With DFT-HSE06, we obtain for Mn<sub>Ti</sub> in antiferrodistortive TiSrO<sub>3</sub> (charge -1, spin 2, about C1 symmetry, nucleus: Ti with 6 O at 1.80 to 2.05 Å, 3.89 Å from the atom with the most spin) (remark: hardly checked against measurements for such a metal; some of the distortion may be the host's own) a ⁴⁷Ti Fermi contact term a<sub>iso</sub> of -0.87 MHz and an A<sub>dip</sub>(⁴⁷Ti) (A∥ = A<sub>iso</sub> + 2A_dip) of -0.20 MHz.
With DD-PBE0 on HSE06 geometries, we obtain for Ti<sub>Hf</sub>–Al<sub>Hf</sub> in ZrHfO<sub>4</sub> [Pc, No. 7] (polar orthorhombic phase, Hf and Zr in alternate (001) planes, charge -2, spin 1/2, about C1 symmetry, nucleus: Ti with 6 O at 1.98 to 2.19 Å, part of the defect and with the most spin) (remark: transition-metal guests' couplings missed their lab check; much of the isotropic part may be the PAW potential's error; the orbital term is left out, and may be large) a ⁴⁷Ti Fermi contact term a<sub>iso</sub> of 40.7 MHz.
With PBEsol on HSE06 geometries, we obtain for N on O's site next to Y on Ti's site in anatase TiO2 [I41/amd] (charge +1, spin 1/2, about Cs symmetry, nucleus: Ti with 5 O at 1.79 to 2.03 Å and 1 N at 2.13 Å, 2.13 Å from the atom with the most spin) a ⁴⁷Ti Fermi contact term a<sub>iso</sub> of 2.05 MHz, an A<sub>dip</sub>(⁴⁷Ti) (A∥ = A<sub>iso</sub> + 2A_dip) of 0.22 MHz, an e²qQ/h of ⁴⁷Ti of 32.3 MHz and a Voronoi spin population of the atom of -0.002 electrons.
Calculations on H<sub>i</sub>–Ti<sub>Hf</sub> in polar orthorhombic HfO<sub>2</sub> [Pca2<sub>1</sub>, No. 29] (charge 0, spin 1/2, about C1 symmetry, nucleus: Ti with 7 O at 2.08 to 2.34 Å and 1 H at 2.30 Å, part of the defect and with the most spin) with DFT-HSE06 (remark: transition-metal guests' couplings missed their lab check; much of the isotropic part may be the PAW potential's error; the electron may be partly the host's own; the orbital term is left out, and may be large) yield a ⁴⁷Ti Fermi contact term a<sub>iso</sub> of 45.3 MHz.
Calculations on Ti<sub>Si</sub>–P<sub>C</sub> in 4H-SiC (4H polytype, charge 0, spin 1/2, on the quasi-cubic site of C and the quasi-cubic site of Si, about Cs symmetry, nucleus: Ti with 4 C at 1.97 to 2.40 Å, 1 P at 2.36 Å and 1 Si at 2.63 Å, part of the defect and with the most spin) with r2SCAN on HSE06 geometries (remark: transition-metal guests' couplings missed their lab check; not fully relaxed; much of the isotropic part may be the PAW potential's error; the orbital term is left out, and may be large; in a test radical the isotropic part was over 25% off the all-electron value) yield a ⁴⁷Ti Fermi contact term a<sub>iso</sub> of 14.9 MHz.
Calculations on Ti<sub>Si</sub>–C<sub>Si</sub> in beta-Si<sub>3</sub>N<sub>4</sub> [P6<sub>3</sub>/m, No. 176] (charge -3, spin 1/2, about C1 symmetry, nucleus: Ti with 4 N at 1.91 to 2.07 Å, part of the defect and with the most spin) with DD-PBE0 on HSE06 geometries (remark: transition-metal guests' couplings missed their lab check; much of the isotropic part may be the PAW potential's error; the orbital term is left out, and may be large) yield a ⁴⁷Ti Fermi contact term a<sub>iso</sub> of 45.9 MHz.
With PBEsol on HSE06 geometries, we obtain for H<sub>i</sub>–Ti<sub>Ga</sub> in monoclinic Ga<sub>2</sub>O<sub>3</sub> (charge +1, spin 1/2, on the Ga site with 6 O at a mean 2.00 Å, about C1 symmetry, nucleus: Ti with 6 O at 1.95 to 2.21 Å, part of the defect and with the most spin) (remark: transition-metal guests' couplings missed their lab check; much of the isotropic part may be the PAW potential's error; the orbital term is left out, and may be large) a ⁴⁷Ti Fermi contact term a<sub>iso</sub> of 27.7 MHz.